At the optB88-vdW level, GaInN3Sc (space group Imm2) shows an electron band mass of 0.20 m_e.
At the mBJ level, Ga3InN4 (space group P3m1) (-1% axial strain in the [0001] direction) shows an electron band mass of 0.21 m_e.
According to LAK, HfO4Sn (space group Pmmm) has an electron band mass of 0.34 m_e.
At the SCAN level, HfO4Zr (space group R-3m) shows an electron band mass of 0.93 m_e.
According to DFT-PBE, Li2MoO6Ti (space group R3) (remark: doubtful) has an electron band mass of 1.68 m_e.
According to PBEsol+D3, an atomically thin sheet of GaTe (+2% in-plane uniaxial strain perpendicular to the shortest lattice vector) has an electron band mass of 0.25 m_e.
At the LAK level, AlBIn2N4 (space group Cm) shows an electron band mass of 0.19 m_e.
At the DFT-r2SCAN level, Pb3SnTi2O9 (space group Cmmm) (remark: doubtful) shows an electron band mass of 1.30 m_e.
At the DFT-PBEsol level, Cl4PbSn (space group R-3m) shows an electron band mass of 0.49 m_e.
In the lab, unstrained O2Ti (anatase, I41/amd) shows an electron mass of 1 m_e (smallest effective mass, slightly oxygen-deficient). According to GFN1-xTB (tight binding), O2Ti-II (-1% axial strain in the [010] direction) (remark: doubtful) has an electron band mass of 3.78 m_e.
At the r2SCAN+rVV10 level, ZnCdGeSiO6 (space group R3) shows an electron band mass of 0.28 m_e.
According to r2SCAN+D3(BJ)+SOC, AgCl6Cs2In double perovskite has an electron band mass of 0.30 m_e.
At the DFT (LDA) level, AlCNa3Se (space group Ima2) shows an electron band mass of 0.17 m_e.
According to DFT (LDA), WMoSe4 (space group P-6m2) has an electron band mass of 0.47 m_e.
At the DFT-r2SCAN level, HfO6Pb2Sn (space group Fm-3m) shows an electron band mass of 0.30 m_e.
According to DFT-r2SCAN, Mg2O3Zn (space group P-3m1) has an electron band mass of 0.34 m_e.
According to DFT-PBE, ScIn3O6 (space group R3) has an electron band mass of 0.26 m_e.
At the DFT (LDA) level, an atomically thin sheet of BiS6Sb3 (+2% in-plane uniaxial strain perpendicular to the shortest lattice vector) shows an electron band mass of 0.45 m_e.
At the rev-vdW-DF2 level, HfO8TiZr2 (space group C222) (under uniaxial strain of -3% in the [100] direction, other dimensions fixed) shows an electron band mass of 0.81 m_e.
At the DFT-PBEsol level, BaHfO2Cl2 (space group P4mm) shows an electron band mass of 0.76 m_e.
At the DFT-PBE level, C5Si3Ti2 (space group P3m1) (+0.5% axial strain in the [0001] direction) (remark: doubtful) shows an electron band mass of 0.95 m_e.
According to DFT (LDA), Ga5N6Sc (space group P3m1) has an electron band mass of 0.22 m_e.
According to TPSS, rock-salt HNa (-1.2% axial strain in the [001] direction) has an electron band mass of 0.48 m_e.
According to DFT (LDA), F5MgSb (space group P21/c) (under biaxial strain of +1.6% in the (010) plane) has an electron band mass of 0.87 m_e.
At the DFT (LDA) level, Ca3P2 (space group P-3m1) (+1% axial strain in the [11-20] direction) shows an electron band mass of 0.55 m_e.
According to DFT-PBEsol, BiNbO6Sr2 (space group I4/m) (P = 5 GPa) has an electron band mass of 0.58 m_e.
At the DFT-PBE level, AlGaIn2O6 (space group P-6m2) (under biaxial strain of +1.5% in the (11-20) plane) shows an electron band mass of 0.21 m_e.
At the DFT-PBE level, AlGaO6Sc2 (space group Cm) (under biaxial strain of -2.4% in the (010) plane) shows an electron band mass of 0.54 m_e.
According to DFT-PBE, Ag2InScO4 (space group P-3m1) has an electron band mass of 0.38 m_e.
At the r2SCAN+rVV10 level, Ga5Al3Se8 (space group P3m1) (+2% biaxial strain in the (0001) plane, other dimensions held) shows an electron band mass of 0.54 m_e.
At the DFT-r2SCAN level, Cd4Se5Zn (space group I-4m2) (+0.8% axial strain in the [001] direction) shows an electron band mass of 0.10 m_e.
According to DFT-PBE, O8Si3Sn (space group P3m1) has an electron band mass of 0.77 m_e.